Task: estimate the hybrid DFT (HSE06) result for the Cuᵢ–In_Hf complex in monoclinic HfO₂ (P2₁/c, monoclinic) (charge -1, spin 1/2, about C1 symmetry, nucleus: Hf with 7 O at 2.04 to 2.28 Å, 4.36 Å from the atom with the most spin) (remark: this charge is never the stable one).
Answer: N↑ − N↓ in the atom's Voronoi cell 0.017 electrons, s-orbital spin population in the atom's PAW sphere 0.001 electrons, spin-up minus spin-down p occupation in the atom's PAW sphere 0.001 electrons and Nd↑ − Nd↓ in the atom's PAW sphere 0.017 electrons